DFT results

When the (010) surface of NiCu$_5$ (Amm2, #38) (t$_{film}$ = 5.0 Å) is calculated with MACE-MPA-0 (machine-learned potential), the specific surface energy is 1.62 J m-2. When substitutional nitrogen on the phosphorus site (next to 1 Al and 3 Ga) in ordered Ga$_{0.75}$Al$_{0.25}$P (I2$_1$2$_1$2$_1$, #24) (1 out of 16) is calculated with DFT (r2SCAN), the calculated largest gap near E$_F$ is 1.251 eV and the calculated gap between the highest occupied and lowest unoccupied levels is 1.251 eV.